Calculated properties

| formula | space group | case | theory | result |
|---|---|---|---|---|
| hexagonal Ba3GaN3 | P6_3/m, hexagonal | for T = 600 K | r²SCAN | frequency below which heat is carried in 100 nm grains (50%) 44 cm-1; frequency below which heat is carried in 100 nm grains (90%) 215 cm-1 |
| hexagonal WMoSeS3 | P-6m2, hexagonal | - | r²SCAN and r²SCAN+rVV10 | refractive indices for light polarised (across c) 3.792; refractive indices for light polarised (along c) 2.412 |
| Ca3Al2N4 | C2/c | - | r²SCAN | rms displacement along one axis at 298 K (Ca) 0.083 Å; rms displacement along one axis at 298 K (Al) 0.063 Å; rms displacement along one axis at 298 K (N) 0.074 Å |
| orthorhombic SrSnS3 | Cmcm, orthorhombic | for T = 300 K | r²SCAN | lattice thermal conductivity 3.8 W/(m K); isotopically pure lattice thermal conductivity 3.8 W/(m K); lattice thermal conductivity in 100 nm grains 2.6 W/(m K); lattice thermal diffusivity 2.3 mm²/s; isochoric heat capacity 1.67 MJ/(m³ K); heat capacity weighted anharmonic linewidth percent of frequency 2.8 |